First-principles data

Task: estimate the optPBE-vdW result for WRuNi2 in I4/mmm.
Answer: average DOS within approximately ±0.2 eV of the Fermi level 1.093 states/eV per atom and ⟨vF⟩ 2.495 10⁵ m/s

Task: estimate the DFT-PBEsol result for the neutral vanadium vacancy (site 1 of 3) in HfTa2V3C6 in P4mm (48-atom supercell, referenced to the pure elements).
Answer: defect formation enthalpy ΔHf 4.36 eV

Task: estimate the DFT-HSE06 result for sulfur at the oxygen position in tetragonal spinel NiRh2O4 (substitution level 1/16).
Answer: average DOS within approximately ±0.4 eV of the Fermi level 0.000 states/eV per atom, total spin magnetic moment of the cell 8 Bohr magnetons and maximum atom-resolved spin moment 1.710 Bohr magnetons

Q: What does rVV10 give for chlorine at the sulfur position (site 3 of 4) in TaSn3S8 in C2/m (substitution level 1/24)?
A: The average DOS within approximately ±0.4 eV of the Fermi level is 0.216 states/eV per atom.

Q: What does DFT-r2SCAN give for Ag substituting for Ti in TiSi2 in P3212 (1 in 9)?
A: The average DOS within approximately ±0.4 eV of the Fermi level is 0.350 states/eV per atom.

Task: estimate the r2SCAN-L result for a neutral tellurium antisite on the sulfur site (site 2 of 2) in Zn4S3Te in P-4m2 (32-atom supercell, referenced to the pure elements) (remark: doubtful: it includes the strain energy of another functional's geometry).
Answer: defect formation enthalpy ΔHf 1.32 eV

Q: What does r2SCAN+D3(BJ) give for BaSb2B2O7 in R32?
A: The theoretical band-gap energy is 2.91 eV.

Q: What does DFT-r2SCAN give for nickel at the aluminum position (site 1 of 2) in D022 NbAl3 in I4/mmm (substitution level 1/27)?
A: The average DOS within approximately ±0.4 eV of the Fermi level is 0.338 states/eV per atom.